First-principles data

- Be₂MnSi (R3m), (112̄0) slab: PBEsol surface energy 1.51 J/m2
- Ru₃FeCe₂ (R3̄m), (101̄4) slab: r2SCAN+rVV10 surface energy 1.98 J/m2
- LaAg(CO3)2 (C2/c), (001) surface: r2SCAN surface energy 0.52 J/m2
- MoNb₃ (P4/mmm), (111) slab: r2SCAN surface energy 2.64 J/m2
- Be₄MnTi (F4̄3m), (111) slab: r2SCAN surface energy 2.67 J/m2
- GaZn₃Zr₂ (Fmmm), (101) slab: r2SCAN surface energy 1.75 J/m2
- Ni₃MnZrSc (R3m), (101̄4) slab: r2SCAN surface energy 2.01 J/m2
- CNSOF5 (P-1), (102) surface: r2SCAN+rVV10 surface energy 0.13 J/m2